Calculated properties

Calculations on a free-standing 0.66 nm thick (112) film of NbP (I41md) (6 atomic layers, unlike faces with the top one Nb-terminated, with 3.4 Cl atoms/nm² adsorbed in an ordered layer on the top face) with RPBE on rescaled r²SCAN geometries (remark: not checked against measurements) yield an adsorption energy per Cl atom (against ½ Cl2, negative if bound, without zero-point energy) of -2.87 eV.

Calculations on a self-supporting film (orientation (001), thickness 1.11 nm) of NiSi (Pnma, #62) (16 atomic layers, Si termination top and bottom, bulk-truncated d<sub>12</sub>(Si–Ni) = 0.59 Å, ordered Cl adatoms (5.9 nm⁻²) on the top face only) with RPBE on rescaled r²SCAN geometries (remark: not checked against measurements) yield an adsorption energy per Cl atom (against ½ Cl2, negative if bound, without zero-point energy) of -2.06 eV.